tetragonal FrLiHgS2 (francium lithium mercury sulfide) [#119], sheared by +1.5% between the [110] and [001] axes | DFT (PBEsol) (remark: doubtful) | ε(0) 14
cubic InHgF3 (indium mercury fluoride) [#221] | HSE06 hybrid DFT | theoretical band gap E_g 3.4 eV
orthorhombic ordered BaPdSi0.5Ge2.5 [#38], sheared by +3.6% between the [010] and [100] axes | OFR2 | theoretical band gap E_g 0.0 eV
Ca6Ni3PdRh2 [Immm] | DFT-LDA | enthalpy of formation -0.2 eV per atom
tetragonal AlBP2 [#115], biaxially strained by -1% in the (001) plane | r2SCAN meta-GGA (remark: without LO-TO splitting) | top zone-centre optical mode 682 cm-1
monoclinic ordered Ta0.5Nb0.5Mo5 [#12] | HSE12s | theoretical band gap E_g 0.0 eV
tetragonal ordered In0.2Ga0.8N [#119] | HSE06 hybrid DFT | electron band mass 0.17 m₀
cubic intermetallic MgPdCuGa [#216] | revTPSS | average volume per atom 14 Å³ per atom